First-principles data

Ti3NiSi3 (No. 12), (001)-oriented surface, non-spin-polarized
functional: DFT-r2SCAN
work function Φ: 4.20 eV

Ca3Pd4Pb13 (No. 51)
functional: DFT-r2SCAN
bulk elastic modulus: 51 GPa

AgMg26Se26At (No. 8)
functional: HSEsol
atomic volume: 26.3 Å3/atom

Li8Ca (No. 139), (101)-oriented surface
functional: DFT-r2SCAN
specific surface energy: 0.47 J/m^2